DFT results

* HfTiSi in P4/nmm: mBEEF (remark: doubtful: it includes the strain energy of another functional's geometry) formation energy -0.69 eV per atom
* ScPd in Pm-3m: r²SCAN density of states within about 0.2 eV of the Fermi level 0.605 states/eV per atom, mean Fermi velocity 6.916 10⁵ m/s